Calculated properties

| Compound | Symmetry | Case | Method | Remark | Result |
|---|---|---|---|---|---|
| CdO (cadmium monoxide) | I4/m | (110) slab, 12.8 Å thick film | r2SCAN | - | conduction band minimum below the vacuum level 4.8 eV |
| InGa3N2Sb2 | R3m | - | PBEsol | - | lowest ω_opt(Γ) (< 0 if imaginary) 31.63 cm-1 |
| HfZr2NbN4 | R-3m | C substituting for N (next to 3 Hf and 3 Zr), 25% C | HSE06 | - | density of states within about 0.4 eV of the Fermi energy 0.240 states/eV per atom |
| K3AgH4 | Imm2 | - | EV93 | - | calculated bandgap 2.5 eV |
| BeP2 (beryllium diphosphide) | C2/c | substitutional lithium on the phosphorus site (site 4 of 5), 1 out of 32 | DD-RSH-CAM | - | calculated widest band gap in the vicinity of the Fermi level 1.104 eV; calculated occupied-unoccupied gap 1.104 eV |
| ZrTiSe4 | P2/m | Na substituting for Ti, 12.5% Na | r2SCAN+rVV10 | - | density of states within about 0.4 eV of the Fermi energy 0.261 states/eV per atom |
| Al3 As2 In2 P3 | Cm | (010) slab, 8.1 Å thick film | HISS+SOC | - | E_vac − E_VBM 6.1 eV |
| Ca3YHf2As6 | C2/m | (010) surface, 11.9 Å film | HSEsol | doubtful: it includes the strain energy of another functional's geometry | E_surf 1.2 J/m^2 |
| SrPd2Ga | Pmmn | - | PBEsol | - | density of states within about 0.4 eV of the Fermi energy 0.354 states/eV per atom |
| Co1 Pt3 | I4/mmm | - | HSE06 | doubtful: it includes the strain energy of another functional's geometry | E_f -0.3 eV atom⁻¹ |
| Co5Al6 | C2/m | Ni substituting for Co (14-fold site), 1 in 15 | PBEsol | - | ΔE_sub -0.1 eV |
| S1 Se1 Zr1 | P2/m | sheet, 1L nanosheet | rVV10 | - | conduction band minimum below the vacuum level 5.4 eV |
| Al4 Cu1 Ni1 Ru2 | I4mm | (100) slab, 6.0 Å thick film | PBEsol | - | E_surf 2.1 J/m^2 |
| Au3 Bi2 Na2 Rb1 | R-3m | substitutional strontium on the rubidium site, 1 out of 4 | r2SCAN | doubtful: the k-mesh, or the interpolation on it, may be too coarse | cell length a 5.852 Å; unit cell dimension c 22.60 Å; average of the 18 shortest interatomic distances from the doping site 3.954 Å; volume change per atom -4.199 % |
| LaScNi4 | F-43m | neutral Sc-on-La antisite, 24-atom cell | r2SCAN | - | average outward movement of the atoms coordinating the defect site -0.077 Å; largest displacement magnitude among host-lattice atoms 0.091 Å |
| double perovskite lanthanum zinc titanate | - | (010) slab, 11.2 Å thick film | HSE06 | - | conduction band minimum below the vacuum level 2.0 eV |